Task: estimate the DD-RSH-CAM result for ZnSnN2 [Pmc2_1, orthorhombic].
Answer: calculated band gap by DD-RSH-CAM 1.41 eV